First-principles data

AuLa6Se5 (No. 12) / r2SCAN+rVV10 / elastic constant (C11) 114 GPa / elastic constant (C12) 41.8 GPa / elastic constant (C13) 58.0 GPa / elastic constant (C22) 115 GPa / elastic constant (C23) 57.8 GPa / elastic constant (C33) 98.8 GPa
Au2BiCa2 (No. 127) / r2SCAN+rVV10 / nearest neighbours (Au–Au) 2.79 Å / nearest neighbours (Ca–Au) 3.01 Å / nearest neighbours (Au–Bi) 3.27 Å
B6BiFeO18Sr6 (No. 148) / r2SCAN+U / bulk modulus 84 GPa
CrB-type SiY (No. 63) / DFT-r2SCAN / shear modulus 70.0 GPa / Young's modulus 168 GPa / Poisson ratio 0.20 / density 4.47 g/cm³ / hydrostatic bulk modulus 93.4 GPa / universal anisotropy index 0.39 [experimental value: density = 4.54 g/cm³ (BCr type)]
PdRh8Y3 (No. 160) / DFT-r2SCAN / log moment slope with log volume 11.1 / hydrostatic bulk modulus 162 GPa
BiO8P2Tl3 (No. 164) / DFT-r2SCAN / nearest neighbours (P–O) 1.52 Å / nearest neighbours (Bi–O) 2.34 Å / nearest neighbours (Tl–O) 2.53 Å
C18H14F4N2O2 (No. 2) / r2SCAN+rVV10 shifted to the HSE06 gap / onset of direct absorption at 1 per μm 3.90 eV / calculated onset above band gap 0.06 eV / onset of direct absorption at 10 per μm 5.26 eV / direct absorption at 589 nm 0.00 per μm / efficiency of an ideal solar cell 0.5 μm thick by direct absorption 0.1 %
Ag2CdCs3F9 (No. 164) / DFT-r2SCAN / volume 17.6 Å³/atom
Rb2UCl6 (C2/m) / r2SCAN+U / site moments (U) 1.88 μB
SeTe3 (No. 229) / r2SCAN+rVV10 / bulk modulus 62 GPa
LaMnInTe3 (Pnma) / r2SCAN+rVV10 / calculated band gap 1.26 eV
O4PTlZn (No. 4) / DFT-r2SCAN / volume 15.0 Å³/atom
Hf3ZrPt4 (Pm) / DFT-r2SCAN / volume 18.8 Å³/atom
Ca5N8Pa3 (No. 166) / DFT-r2SCAN / plasma frequency 1.62 eV / rms Fermi velocity 1.80 ×10⁵ m/s / resistivity times mean free path 38.4 ×10⁻¹⁶ Ω m² / lowest plasma frequency 1.42 eV / highest plasma frequency 1.96 eV / resistivity times mean free path along best axis 26.1 ×10⁻¹⁶ Ω m²
Cu2Ga2Sr3 (No. 57) / DFT-r2SCAN / states at the Fermi level per eV per atom of its element (Sr 4d) 0.48 / states at the Fermi level per eV per atom of its element (Cu 3d) 0.12 / states at the Fermi level per eV per atom of its element (Ga 4s) 0.019 / states at the Fermi level per eV per atom of its element (Ga 4p) 0.81
AuLaO2 (No. 194) / DFT-r2SCAN / hole mass (in the ab plane) 9.4 m_e / hole mass (along c) 0.75 m_e
Ni2SbSc6 (No. 71) / DFT-r2SCAN / magnetic moment 0.08 μB/atom
BaPt5Si12 (No. 12) / DFT-r2SCAN / states at Fermi level with spin-orbit coupling 0.16 per eV per atom
C4H8Cl2O2Sn (No. 14) / r2SCAN+rVV10 / electron mass (at 2° from [10−1]) 0.73 m_e / electron mass (at 24° from the normal to the bc plane) 1.3 m_e / electron mass (along b) 4.2 m_e
Ca2SnSr (No. 63) / DFT-r2SCAN / mean Bader charge (Sr) 1.18 e / mean Bader charge (Sn) -2.77 e
B4LaO12Y3 (No. 155) / DFT-r2SCAN / electron effective mass 31.00 m_e
AgAs4NiSr2 (No. 38) / DFT-r2SCAN / interband ε2 (3 eV) 8.3 / interband ε2 (5 eV) 7.6
Hf4MoPd3 (No. 123) / DFT-r2SCAN / volume 18.1 Å³/atom
As2CeP3 (No. 11) / DFT-r2SCAN / magnetic moment 0.00 μB/atom